DFT results

the gas-phase reaction Rh(acac)3 + HF → RhF(acac)2 + Hacac, acac: acetylacetonato
functional: ωB97M(2)//PBE0-D3(BJ)
remark: not checked against measurements
reaction enthalpy at 298 K: 171.1 kJ/mol